First-principles data

At the PBEsol level, Fe substituting for Ir in CsCl-type IrGa [Pm-3m] (1 in 16) (remark: doubtful) shows a total spin magnetic moment of the cell of 0.323 Bohr magnetons and a largest local spin magnetic moment μ_spin of 0.564 Bohr magnetons.
According to LDA, ordered InSb0.25P0.75 [P-43m] has an average volume per atom of 26.9 Å3/atom.
At the LDA level, the (010) surface plane of NiPdCoFe3 [Amm2] (7.1 Å thick film) shows a net magnetization of 1.81 μB per atom.
According to HSE06@PBE, the (0001) surface plane of alpha-Ga2O3 [R-3c] (6.7 Å thick film) has a calculated energy gap of 4.87 eV. Measurements on bulk Ga2O3 (α, corundum, R-3c) find a band gap of 5.1 eV.